Calculated properties

A15 V3Si; PET-OMat-S (machine-learned potential); enthalpy of formation: -0.47 eV atom⁻¹ [observed: formation enthalpy -154.9 kJ/mol, or -0.4014 eV/atom (cubic)]
Ga3 Mg2 Si1 Y6 (space group I4mm); PBEsol; lowest q = 0 optical phonon frequency ν_opt (minus sign if imaginary): 78.01 cm^-1
N4 Sc2 Sn1 Zn1 (space group I-4); r2SCAN+D3(BJ) (remark: without LO-TO splitting); highest-frequency Γ mode without LO–TO splitting: 646 cm^-1
Ba1 Ni1 O1 S3 Sr2 (space group C2/c); PBEsol+DMFT; computed band gap: 2.59 eV
PbSi3CGe3 (space group Pmm2), +2.4% biaxial strain in the (100) plane; vdW-DF3-opt2; volume: 21.3 Å3/atom
Fr1 In1 Te2 (space group P6_3/mmc); PET-MAD-S 1.6 (machine-learned potential); volume: 38.3 Å3/atom
HfSeTe (space group P3m1), +3% biaxial strain in the (0001) plane; r2SCAN+D3(BJ); computed band gap: 0.49 eV
C6N4 (space group P21/c), at 1.5 GPa; GLLB-SC; computed minimum direct energy gap: 3.010 eV
B2 N1 P1 (space group Pmn2_1); r2SCAN; unit-cell parameter a: 2.881 Å; lattice constant b: 5.064 Å; unit cell dimension c: 4.744 Å; D_calc: 3.196 g cm⁻³; average nearest-neighbor distance: 1.682 Å; shortest bond length from N to its first coordination sphere: 1.583 Å
Al1 Ga1 Na2 O4 (space group I-4); HSE06+BSE; RI at 589 nm (incl. excitons): 1.789
Hf3 Ni1 Ru2 (space group P4/mmm); SOGGA; volume: 16.0 Å3/atom
purple plague (AuAl2) (space group Fm-3m); PET-OMat-S (machine-learned potential) (remark: without LO-TO splitting); highest-frequency Γ mode without LO–TO splitting: 231 cm^-1
Ag1 Fe1 Ni1 (space group I4mm), lattice fixed to that of FeRhNi; LDA (VWN); mean density of states in a window of roughly ±0.2 eV centred on EF: 0.905 states/eV per atom; mean Fermi velocity ⟨vF⟩: 3.125 10⁵ m/s; spin polarization P close to the Fermi level: -61.81 %; maximum site-projected spin moment: 2.446 μ_B
YTiRh2 (space group P4/mmm); PBEsol; enthalpy of formation: -0.75 eV atom⁻¹
Pt5 Ta1 (space group C2/m), (001) in-plane biaxial strain of +3%, no out-of-plane cell relaxation; HSE06; computed band gap: 0.00 eV
Cu1 Ga1 Ni2 (space group P4/mmm), [110], [001] shear strain component = +6.75%; WC; mean density of states in a window of roughly ±0.2 eV centred on EF: 0.324 states/eV per atom